Simulation summary

Calculations on disodium hexafluorozirconate [P3̄1m] with r²SCAN yield a static dielectric constant of 6.